compound  space group  functional  bulk modulus B_0 [GPa]
BCr3Si5  C2, monoclinic  r2SCAN meta-GGA  222
KO5Sc3  C2/m, monoclinic  r²SCAN+rVV10  62